DFT results

r2SCAN with half a core hole run on amorphous InGaZnO4 cooled from the melt at 3 K/ps, O atom (of a hydroxyl; neighbours Zn at 1.90 Å (which has 4 O), Zn at 1.95 Å (4 O), Zn at 2.03 Å (5 O); H at 1.032 Å; 1.03 Å from the defect) at interstitial H (charge +1; as a hydroxyl; nearest metals Zn at 2.3 Å, Zn at 2.4 Å, Zn at 2.5 Å, Ga at 2.6 Å and In at 2.9 Å), 1 eV smearing, energy calibration from the experimental ZnO peak position (remark: not checked against measurements; a learned potential made the glass; includes a lasting rearrangement of the glass) finished: peak cross-section of the O K-edge absorption (1st of 3 peaks) = 1.01 Mb, peak cross-section of the O K-edge absorption (2nd of 3 peaks) = 1.78 Mb, peak cross-section of the O K-edge absorption (3rd of 3 peaks) = 0.53 Mb
r2SCAN with a full core hole run on amorphous In-Ga oxide (In:Ga = 3:1), O atom (neighbours In at 2.05 Å (which has 5 O), In at 2.08 Å (5 O), In at 2.12 Å (6 O)), defect-free, quenched sample 5, 1 eV broadening, energy scale calibrated to ZnO's measured peak (remark: not checked against measurements; a learned potential made the glass) finished: peak cross-section of the O K-edge absorption (1st of 4 peaks) = 0.98 Mb, peak cross-section of the O K-edge absorption (2nd of 4 peaks) = 0.95 Mb, peak cross-section of the O K-edge absorption (3rd of 4 peaks) = 0.62 Mb, peak cross-section of the O K-edge absorption (4th of 4 peaks) = 0.34 Mb
LAK with a full core hole on r2SCAN geometries run on amorphous In-Ga-Zn oxide (In:Ga:Zn = 2:1:1), O atom (neighbours Ga at 1.89 Å (which has 4 O), In at 2.09 Å (5 O), In at 2.11 Å (5 O)), defect-free, quenched sample 6, 1 eV broadening, energy scale calibrated to ZnO's measured peak (remark: not checked against measurements; a learned potential made the glass) finished: peak cross-section of the O K-edge absorption (1st of 3 peaks) = 0.93 Mb, peak cross-section of the O K-edge absorption (2nd of 3 peaks) = 0.81 Mb, peak cross-section of the O K-edge absorption (3rd of 3 peaks) = 0.88 Mb
LAK with a full core hole on r2SCAN geometries run on a-In-Ga-O (cation ratio In:Ga = 2:1), O atom (neighbours Ga at 1.91 Å (which has 4 O), Ga at 1.97 Å (5 O), In at 2.23 Å (5 O), In at 2.26 Å (5 O); 2.9 Å from the defect) at an O vacancy (charge +2; the missing O was bonded to 2 In and 1 Ga; nearest metals Ga at 1.8 Å, In at 2.5 Å, In at 2.6 Å, In at 2.9 Å and In at 3.4 Å), 1 eV smearing, energy calibration from the experimental ZnO peak position (remark: not checked against measurements; a learned potential made the glass; includes a lasting rearrangement of the glass) finished: peak cross-section of the O K-edge absorption (1st of 4 peaks) = 1.28 Mb, peak cross-section of the O K-edge absorption (2nd of 4 peaks) = 0.59 Mb, peak cross-section of the O K-edge absorption (3rd of 4 peaks) = 0.56 Mb, peak cross-section of the O K-edge absorption (4th of 4 peaks) = 0.48 Mb
r2SCAN with a full core hole run on amorphous 2:1:3 indium-gallium-zinc oxide, O atom (neighbours Zn at 1.94 Å (which has 4 O), Ga at 1.99 Å (5 O), Zn at 2.16 Å (5 O), In at 2.27 Å (6 O)), defect-free, melt-quenched sample 6, broadened by 1 eV, energy scale aligned to the experimental peak of ZnO (remark: not checked against measurements; a learned potential made the glass) finished: peak cross-section of the O K-edge absorption (1st of 2 peaks) = 1.04 Mb, peak cross-section of the O K-edge absorption (2nd of 2 peaks) = 0.89 Mb
LAK with a full core hole on r2SCAN geometries run on a-Ga-Zn-O (cation ratio Ga:Zn = 5:1), O atom (neighbours Ga at 1.81 Å (which has 4 O), Ga at 1.89 Å (5 O), Ga at 2.02 Å (5 O)), defect-free, melt-quenched sample 1, broadened by 1 eV, energy scale aligned to the experimental peak of ZnO (remark: not checked against measurements; a learned potential made the glass) finished: peak cross-section of the O K-edge absorption (1st of 2 peaks) = 1.26 Mb, peak cross-section of the O K-edge absorption (2nd of 2 peaks) = 0.49 Mb
LAK with a full core hole on r2SCAN geometries run on a-Ga-Zn-O (cation ratio Ga:Zn = 2:1), O atom (neighbours Ga at 1.80 Å (which has 4 O), Ga at 1.81 Å (4 O), Zn at 1.94 Å (4 O); 2.79 Å from the defect) at an O vacancy (charge +2; the missing O was bonded to 2 Ga and 1 Zn; nearest metals Zn at 2.2 Å, Ga at 2.7 Å, Ga at 3.3 Å, Ga at 3.5 Å and Zn at 3.5 Å), 1 eV smearing, energy calibration from the experimental ZnO peak position (remark: not checked against measurements; a learned potential made the glass) finished: peak cross-section of the O K-edge absorption (1st of 3 peaks) = 0.96 Mb, peak cross-section of the O K-edge absorption (2nd of 3 peaks) = 1.15 Mb, peak cross-section of the O K-edge absorption (3rd of 3 peaks) = 0.51 Mb
r2SCAN with half a core hole run on a-In-Zn-O (cation ratio In:Zn = 1:5), O atom (neighbours Zn at 1.90 Å (which has 4 O), Zn at 1.92 Å (4 O), Zn at 2.00 Å (3 O), Zn at 2.00 Å (4 O); 2.61 Å from the defect) at an O vacancy (charge 0; the missing O was bonded to 4 Zn; nearest metals Zn at 1.6 Å, Zn at 1.7 Å, Zn at 1.8 Å, Zn at 2.5 Å and In at 3.0 Å), 1 eV smearing, energy calibration from the experimental ZnO peak position (remark: not checked against measurements; a learned potential made the glass; it may ionize in a larger cell) finished: peak cross-section of the O K-edge absorption (1st of 3 peaks) = 0.82 Mb, peak cross-section of the O K-edge absorption (2nd of 3 peaks) = 1.25 Mb, peak cross-section of the O K-edge absorption (3rd of 3 peaks) = 0.45 Mb
r2SCAN with a full core hole run on amorphous 3:2:1 indium-gallium-zinc oxide, O atom (neighbours Ga at 1.81 Å (which has 4 O), Zn at 2.00 Å (4 O), In at 2.08 Å (5 O); 2.46 Å from the defect) at an O vacancy (charge +2; the missing O was bonded to 1 In, 1 Ga and 1 Zn; nearest metals In at 2.2 Å, Ga at 2.5 Å, Zn at 2.7 Å, Zn at 2.7 Å and In at 3.5 Å), 1 eV smearing, energy calibration from the experimental ZnO peak position (remark: not checked against measurements; a learned potential made the glass) finished: peak cross-section of the O K-edge absorption (1st of 3 peaks) = 0.81 Mb, peak cross-section of the O K-edge absorption (2nd of 3 peaks) = 0.72 Mb, peak cross-section of the O K-edge absorption (3rd of 3 peaks) = 0.39 Mb